DFT results

TASK predicts that an O vacancy near the interface of SiO2 on Si0.5Ge0.5(001) at the in-plane lattice constant of Si (site in the amorphous SiO2 film, 0.7 Å off interface 2, CN = 2 (Si)) (remark: one site in one model; shallow levels aren't counted) has a thermodynamically stable charge state for all Fermi levels in the Si0.5Ge0.5 gap of 0.00 e.